Calculated properties

[LDA] Ge3Si3N8 (space group Cc), +2.4% biaxial strain in the (001) plane, other dimensions held (remark: doubtful): harmonic mean of the directional hole effective masses = 1.319 m₀